Simulation summary

| compound | space group | theory | N(E) within ~0.2 eV of EF [states/eV per atom] |
|---|---|---|---|
| gallium(III) telluride | R-3m, no. 166 | PBEsol | 0.343 |